We ran r²SCAN+SOC on the (10$\bar{1}$0) HfRhGe surface [P$\bar{6}$2m] (d$_{slab}$ = 22.7 Å) and found that its workfunction is 3.98 eV.
When a (110) film of TiPt$_2$Al (≈8 Å thick, Al → Ga substitution at the outermost Al sites) is calculated with HSE12s (remark: doubtful), the workfunction is 4.41 eV.
When the (001) Zr$_2$Ag$_4$Zn$_3$ surface [Fmmm] (d$_{slab}$ = 20.1 Å) is calculated with PBEsol, the workfunction is 4.68 eV.
When the (100) surface of ZrNi2Al5 [I4/mmm] (8.0 Å film) is calculated with r2SCAN, the workfunction is 4.43 eV.